Computed values

[r2SCAN+rVV10] Fe3Ge (space group Pm-3m), Sb substituting for Ge, 1 in 8 (remark: doubtful): net magnetic moment of the simulation cell (spin only) = 62.75 μB
[r2SCAN meta-GGA] CdAl2S3Se (space group P1), P on the Se site, 1 in 5: net magnetic moment of the simulation cell (spin only) = 1 μB, largest atomic spin magnetic moment = 0.480 μB
[r2SCAN meta-GGA] AgAlO2 (space group Pna21), Nb on the Ag site, 1 in 8 (remark: doubtful: the moment doesn't fit the electron count, so bands are partly filled on this k-mesh): net magnetic moment of the simulation cell (spin only) = 2.889 μB, largest atomic spin magnetic moment = 1.467 μB
[r2SCAN+D4] Ga3BN3P (space group P3m1), neutral P vacancy, 32-atom cell: net magnetic moment of the simulation cell (spin only) = 1 μB, largest atomic spin magnetic moment = 0.152 μB
[r2SCAN+D3(BJ)-ATM] YSc2AlO6 (space group R3), neutral Cu in an interstitial position, 40-atom cell: net magnetic moment of the simulation cell (spin only) = 1 μB, largest atomic spin magnetic moment = 0.211 μB
[TASK] Al5As4Sb (space group Cm), neutral Sb monovacancy, 50-atom cell: net magnetic moment of the simulation cell (spin only) = 0.996 μB, largest atomic spin magnetic moment = 0.093 μB
[DFT (PBEsol)] Li8TeSe3O16 (space group P2), neutral Li vacancy (site 2 of 5), 28-atom cell: net magnetic moment of the simulation cell (spin only) = 1 μB, largest atomic spin magnetic moment = 0.214 μB
[DFT (PBEsol)] CaPdF4 (space group I4/mcm), Sc on the Ca site, 1 in 4 (remark: doubtful: the moment doesn't fit the electron count, so bands are partly filled on this k-mesh): net magnetic moment of the simulation cell (spin only) = 0.875 μB, largest atomic spin magnetic moment = 0.202 μB
[r2SCAN meta-GGA] Ba3SrTa2O9 (space group P-3m1), Y substituting for Ta, 1 in 4: net magnetic moment of the simulation cell (spin only) = 2 μB, largest atomic spin magnetic moment = 0.642 μB
[rVV10] γ-GaSe, Co on the Se site (site 2 of 2), 1 in 14 (remark: doubtful: the moment doesn't fit the electron count, so bands are partly filled on this k-mesh): net magnetic moment of the simulation cell (spin only) = 0.844 μB, largest atomic spin magnetic moment = 0.980 μB
[DFT (PBEsol)] K2AgCoH6 (space group P-3m1), neutral H vacancy, 30-atom cell: net magnetic moment of the simulation cell (spin only) = 1 μB, largest atomic spin magnetic moment = 0.455 μB
[rVV10] stibnite Sb2S3, vanadium on the Sb site (3-fold site), 1 in 16: net magnetic moment of the simulation cell (spin only) = 2 μB, largest atomic spin magnetic moment = 1.755 μB